| formula | space group | system | functional | remark | result |
|---|---|---|---|---|---|
| NH/TiN(111) (1 ML, bulk-continuation N sites) | - | Zn atom (in C2H5Zn; bonded to C, and to 3 N of the surface) of the adsorbed product of the step N-H* + ZnEt2 → N-ZnEt* + C2H6, coverage 1.08 × 10¹⁴ cm⁻² | RPBE ΔSCF on r2SCAN+rVV10 geometries | not checked against measurements; an idealized termination; the product may have lower forms; the hole is probably overscreened in this small cell | work-function-corrected Zn 2p3/2 core-level shift relative to Zn bonded to 2 C in gaseous ZnEt2 (adsorbate-free surface Φ added) -4.19 eV |
| SiO2(101) (α-cristobalite, single SiOH: 4.9 nm⁻²) | - | Zr atom (in a molecule with no bond to the surface; bonded to 4 N) of intact adsorbed Zr(NMe2)4, coverage 0.61 × 10¹⁴ cm⁻² | r2SCAN ΔSCF on r2SCAN+rVV10 geometries | not checked against measurements; at best metastable, as a reacted form is lower; less sure for a transition metal in a compound | Zr 3d5/2 binding energy shift referenced to Zr bonded to 4 N in gas-phase tetrakis(dimethylamido)zirconium 0.80 eV; initial-state part of the Zr 3d5/2 shift (relative to Zr bonded to 4 N in gaseous Zr(NMe2)4) 1.36 eV; final-state (screening) part of the Zr 3d5/2 shift (relative to Zr bonded to 4 N in gaseous Zr(NMe2)4) -0.56 eV |
| gaseous SiMe3(dmp) | - | name: (3-dimethylaminopropyl)trimethylsilane | binary-encounter-Bethe (BEB) theory on G0W0 levels//ωB97X-D3(BJ) | not checked against measurements | peak position of the electron-impact ionization cross section 70 eV |
| rutile TiO2 with 1 In for Ti and 1 Ta for Ti in 16 formula units | - | lowest arrangement found, stress-free, space group Cm, the ideal rutile cell's axes a ≤ b | r2SCAN+rVV10 | not checked against measurements; the rutile cell can't hold a distortion that may lower it; functionals disagree on how polar it is; the cell is polar, so this may be a frozen ferroelectric's response; undoped rutile TiO2 comes out much too soft; includes local shifts around the defects | ionic polarization calculated from formal charges 4.3 μC cm⁻² |
| gaseous Ru(EtCp)Et | - | name: ethyl(ethylcyclopentadienyl)ruthenium | binary-encounter-Bethe (BEB) theory on G0W0 levels//ωB97X-D3(BJ) | not checked against measurements | total cross section for ionization by electron impact at 50 eV 31.7 Å²; total cross section for ionization by electron impact at 70 eV 33.0 Å²; total cross section for ionization by electron impact at 100 eV 31.7 Å²; total cross section for ionization by electron impact at 200 eV 24.9 Å²; total cross section for ionization by electron impact at 500 eV 14.5 Å²; total cross section for ionization by electron impact at 1000 eV 8.74 Å² |
| clean ZrN(100) surface after uptake of 14.3 Br atoms/nm² | - | reaction 1/2 Br2(g) → Br(surface), 0.84 nm² supercell | rev-vdW-DF2//r2SCAN+rVV10 | not checked against measurements; a rebuilt layer, which a real surface needn't reach; its electronic state is in doubt | mean ΔE_rxn from zero up to this coverage -1.69 eV; ΔEr averaged over the coverage interval starting at 9.5 nm⁻² and ending at this coverage -0.81 eV |
| BP (F-43m) with Si on 1.56% of the B sites (6.7×10²⁰ cm⁻³) | - | periodic array of neutral dopants, at the undoped r2SCAN lattice, no spin-orbit coupling | HSE06 on r2SCAN geometries | this method missed its lab check | calculated electron-induced band gap change in the pristine host (jellium model, equal carrier density) -0.021 eV; electron optical effective mass (undoped host, same electron concentration, jellium background) 0.368 m_0; unscreened plasma frequency of the undoped host with the same number of electrons in a jellium background 1.58 eV |
| beta-Ga2O3 | - | beryllium-on-gallium substitution paired with a calcium-on-gallium substitution (Be_Ga–Ca_Ga), charge -1, spin 1/2, on the Ga site with 4 O at a mean 1.84 Å and the Ga site with 6 O at a mean 2.00 Å, about C1 symmetry, nucleus: Ga with 4 O at 1.84 to 1.87 Å, 2.92 Å from the atom with the most spin | PBEsol on HSE06 geometries | the isotropic part lacks core polarization | isotropic hf interaction constant a of ⁶⁹Ga -24.5 MHz; axial hyperfine coupling constant b of ⁶⁹Ga (with A∥ = a + 2b) 0.70 MHz |
| reaction AlH(CH3)2* → AlH(CH3)* + CH3* on Al-terminated θ-CuAl2(001) precovered with 2.2 Me-amd per nm² | - | 1.83 nm² cell, Me-amd: N,N'-dimethylacetamidinate | rev-vdW-DF2 | the layer has a lower arrangement that the search missed; the layer rearranges into a lower form than its reference | TS Al···C distance (bond cleavage) 2.79 Å; modulus of the imaginary harmonic frequency of the transition structure on a rigid slab 68 cm^-1; ZPVE correction to the forward barrier height -0.02 eV |
| diamond cubic Si | - | selenium substitutional paired with a tellurium substitutional (Se_Si–Te_Si), charge-state-specific ground-state geometry | r2SCAN meta-GGA | - | relaxation volume at charge +2, Fermi level at the top of the valence band 19.0 Å^3; relaxation volume ΔV_rel of the +2 charge state, Fermi energy at the conduction band edge 13.4 Å^3; strain derivative of the defect formation energy, dE_f/dε, for biaxial tension in the (001) plane, q = +2, EF at the VBM -146 meV/%; rate of change of the formation energy with uniaxial-stress tensile strain along [110], q = +2, Fermi energy at the valence band edge, lowest value over orientations -106 meV/%; maximum strain derivative of the defect formation energy over orientations, uniaxial tension along [110], charge state +2, Fermi level at the VBM -30 meV/% |
| HfZrO4 | #7 | carbon-on-oxygen substitution paired with a lanthanum-on-zirconium substitution (C_O–La_Zr), polar o-phase, (001) planes stacked Hf/Zr/Hf/Zr, q = 0, spin state S = 1/2, O site with a first shell of 1 Hf + 2 Zr at d_avg = 2.11 Å, local symmetry ~C1 | PBEsol on HSE06 geometries | - | N↑ − N↓ summed over all C atoms 0.62 electrons; N↑ − N↓ summed over all Hf atoms 0.02 electrons; N↑ − N↓ summed over all La atoms 0.03 electrons; N↑ − N↓ summed over all O atoms 0.28 electrons; N↑ − N↓ summed over all Zr atoms 0.05 electrons |
| gaseous carbon dioxide (CO2) | - | O atom (bonded to C; one of 2 alike), isolated molecule | all-electron r2SCAN ΔSCF on r2SCAN+rVV10 geometries | - | O 1s chemical shift referenced to the oxygen atom bonded to 2 H in the free H2O molecule 1.49 eV |
| m-HfO2(-111) (bare, then O exchanged for 2 F, 3.1/nm²) | - | recoil ejection of HfF from the surface, one trajectory at a recoil energy of 16.55 eV, collective outward-normal kick to HfF including bridging ligands, 4 Hf-O, 2 Hf-F and 1 F-Hf surface bonds, Hf 1.78 Å below the highest atom, 1.31 nm² cell, 0 K, departing species defined as the kicked atoms and any ligands hanging on them, excluding any that split off | r2SCAN molecular dynamics | may be off, as the trajectory didn't conserve energy well | greatest force pulling the departing fragment back 7.10 eV/Å; rise of the departing fragment at the greatest force 0.74 Å |
| initially bare β-Si3N4(10-10), after adsorbing 1.5 H per nm² | - | 1.32 nm² cell | r2SCAN+rVV10 | - | mean net atomic charge (Bader) before modification, surface Si that gains 1 added H neighbours 3.12 e; final-state mean Bader charge of surface silicon bonded to 1 added H 3.13 e; average backbond length to N before the modification for surface Si bound to 1 of the added H (intact backbonds only) 1.644 Å; post-modification average Si–N back-bond distance (unbroken bonds) at surface Si sites with 1 added H 1.731 Å |
| the aqueous cleavage of the Ti-O bond of Ti(OSiH3)2(OH)-OSiH3 (a cluster model of a silicate of Ti) by H2O2 (keeping its O-O bond) | - | 3 further explicit waters, etchant at 1 mol/L, a path on which the metal first binds the new group | PBE0-D3(BJ)/SMD//B3LYP-D4 | this method missed its lab check; the metal has fewer neighbors than in many solids, so may react far more easily than its film; the metal may hold too few waters; ωB97M-V's barriers on metals are below measured ones; forms with a further bridge, which can be much lower, were left out | ΔG‡ at 25 °C (maximum rise in G from the reactants or any prior minimum) 43.9 kJ/mol; log10(k_Eyring/s⁻¹) per bond at 25 °C with 1 mol/L etchant 5.1 |
| bilayer of SnSSe (Se-Sn-S from the bottom) on SnSSe (S-Sn-Se from the bottom) sliding from AbC AcB to AbC BaC stacking | - | bottom-up stacking notation, uppercase anions | DFT-LDA | not checked against measurements | in-plane lattice parameter a constrained to the monolayer value 3.696 Å; change in the electrostatic potential step (top vacuum minus bottom vacuum) -34.2 mV; magnitude of ΔP_2D/2 on switching (out-of-plane dipole per unit area) 0.152 pC/m; energy barrier for interlayer sliding 26.17 meV per unit cell; sliding energy barrier per unit area 2.212 meV/Å²; ideal interlayer shear strength 528 MPa |
| clean GaAs(110), strained by +3.0% in its plane | - | neutral In atom on Ga's site, 1.44 nm² cell | HSE06-D3(BJ)//r2SCAN+rVV10 | r2SCAN+rVV10 missed its lab check | segregation energy from the sixth atomic layer to the top atomic layer, negative if favourable -0.12 eV; total-energy difference E_2nd layer − E_6th layer -0.03 eV; energy change on moving the atom from the sixth layer to the third layer -0.02 eV; segregation energy from layer 6 to layer 4, negative if favorable 0.01 eV |
| interstitial C defect in the near-interface region of an Al2O3/4H-SiC(0001) stack | - | 1.7 Å into the 4H-SiC from interface 2, the C face, (000-1), of 4H-SiC against Al2O3, bonded to 2 C at charge +2, bonded to 2 C + 1 Si at charge -2 | HISS | one site in one model; shallow levels aren't counted; includes a wider rearrangement of the stack; the defect moves or rebonds away from this site | stable charge state in the p-type limit (EF at the top of the 4H-SiC valence band) 2 e; stable charge state at the CBM of 4H-SiC -2 e |
| Ta4N5 | #87 | yttrium interstitial (Y_i) | PBEsol on r2SCAN geometries | not checked against measurements | heat of solution of Y from bulk yttrium -0.29 eV |
| Al_n cluster (n = 3) adsorbed on a 1T-phase HfS2 monolayer | - | lowest-energy 3D or upright configuration | r2SCAN+rVV10 | the heaped form may be barely stable, or a saddle | minimum Al–Al distance within the cluster 2.82 Å; nearest-neighbor distance to a surface S atom 2.42 Å; total Bader charge of the cluster 2.65 e; sum of the Hirshfeld spin moments of the cluster atoms 0.0 Bohr magnetons; cluster/support interaction energy with the isolated cluster kept at its adsorbed geometry (positive for attraction) 3.21 eV |
| hydroxylated wurtzite ZnO(0001), with 5.6 bridging OH per nm² | - | C atom (in CHO2; bonded to H and 2 O) of the adsorbed product of the step OH* + HCOOH → O2CH* + H2O, coverage 0.92 per nm² | HSE06 ΔSCF on r2SCAN+rVV10 geometries | not checked against measurements; the slab has an unscreened polarization field; the product may have lower forms; less sure, as electrons probably drifted into a level that the hole pulls down | C 1s binding energy shift vs. gaseous HCOOH (reference C bonded to H and 2 O) -3.70 eV |
| a-In–Ga–Zn–O with cation ratio In:Ga:Zn = 4:1:1 | - | Zn atom (bonded to 4 O; 3.07 Å from the defect) at an O vacancy with one H 2.6 Å away (charge -1; as H on metal; the missing O was bonded to 3 In and 1 Zn; the metals nearest to the vacant site are Ga at 1.7 Å, In at 1.7 Å, In at 2.5 Å, In at 2.9 Å and Zn at 3.2 Å) | LAK on r2SCAN geometries | such values missed their lab check; a learned potential made the glass; metals trap two of the electrons, and in HSE06 such forms are almost never as stable as charge +1 | ⁶⁷Zn C_Q -13.8 MHz |
| Rh | Fm-3m | F-O pair (F off-centre on a vacant Rh site and interstitial O), 108-site supercell, 2.22 Å apart, sharing no host neighbours, F beside 3 Rh, O beside 3 Rh | r2SCAN meta-GGA | - | V_rel(pair) − ΣV_rel(isolated defects) -2.7 Å^3; maximum host-atom displacement 0.15 Å; Bader charge on F -0.64 e; shortest fluorine-rhodium distance 2.14 Å; displacement of F from the ideal lattice site 0.90 Å; Bader charge on O -0.76 e |
| reaction NiCp(NO)* → Ni(cyclo[CCHCHCHCH])(NO)* + H* on Al/Ni-terminated NiAl(110) precovered with 4.3 C2H5 per nm² | - | supercell area of 0.94 nm² | harmonic transition-state theory on optB88-vdW//rev-vdW-DF2 | the same calculation in rev-vdW-DF2 missed its lab check on clean surfaces' barriers; the layer rearranges into a higher form than its reference, and a lower one may exist; the barrier may be too high, as the path starts above the reactants' lowest state; may be too fast, as any rise to the separated fragments isn't counted | log10 kf(200 °C) in s⁻¹ -5.8; log10 kf(300 °C) in s⁻¹ -2.5; log10 kf(400 °C) in s⁻¹ -0.2 |